Calculated properties

HSE06-D3(BJ)//r2SCAN+rVV10 with a CCSD(T) cluster correction run on Br/Si(111) at a coverage of one Br on every top-layer Si atom, etch step (*Si)3SiBr + H2O(g) → (*Si)2SiBr(OH) + *SiH (H2O breaking the Si-Si back bond), 1.15 nm² supercell (remark: r2SCAN+rVV10 missed its lab check on barriers; a higher saddle may lie on the way) finished: energy barrier from the adsorbed reactants to the transition state = 2.98 eV, transition-state energy minus the sum of the isolated reactant energies = 2.92 eV, reverse activation energy = 2.09 eV, overall energy barrier (largest rise from any state to a later one) = 2.98 eV
HSE06-D3(BJ)//r2SCAN+rVV10 with a ωB97M-V cluster correction run on SiO2(101) surface in the α-cristobalite phase with a silanol number of 4.9 OH/nm² (single silanols), etch step (*CH2)(*O)2SiF + H2O(g) → (*CH2)(*O)SiF(OH) + *OH (H2O breaking the Si-O back bond; CH2 in place of one of the site's O neighbours), 1.63 nm² supercell (remark: r2SCAN+rVV10 missed its lab check on barriers; a higher saddle may lie on the way) finished: energy barrier from the adsorbed reactants to the transition state = 1.78 eV, transition-state energy minus the sum of the isolated reactant energies = 1.16 eV, reverse activation energy = 1.17 eV